| Compound | Symmetry | Method | Remark | Heat of formation [eV atom⁻¹] |
|---|---|---|---|---|
| Hf3TiNi2Si4 | Amm2 | SCAN | doubtful: it includes the strain energy of another functional's geometry | -0.77 |